{"compound": "tetragonal AgMgAsO4", "space_group": "No. 82", "system": "F incorporated on the O sublattice (FO)", "method": "hybrid DFT (HSE06)", "(1+/1-) thermodynamic transition level above the valence band edge [eV]": 2.28, "(1+/1-) thermodynamic transition level below the conduction band edge [eV]": 1.23}
{"compound": "tetragonal In2SbP (112)", "space_group": "No. 115", "system": "terminated by In over SbP", "method": "r2SCAN+rVV10", "surface energy σ [J m⁻²]": 0.61}